DFT results

compound, functional, remark, result
ZrBi contact to ZnO(0001), r2SCAN, -, interface energy per unit area -2.69 J/m2
rhombohedral Pt2Te3(0001) contact to orthorhombic Ba2ZnBi2(110), r²SCAN+rVV10 with HSE06 band edges, this method failed a lab check: a barrier's change between two metals on one substrate, barrier height ΦBn 0.49 eV; barrier height ΦBp -0.46 eV